the PtSe2/Ga2Se3 heterobilayer with polar α-In2Se3-type Ga2Se3 (1×1 on 1×1, polar layer lattice-matched by strain and polarized toward PtSe2, contact on its tetrahedral side) was studied in optB86b-vdW (remark: not checked against measurements), where its vacuum-aligned CBM of PtSe2 (vacuum reference below the polar layer) equals -5.372 eV.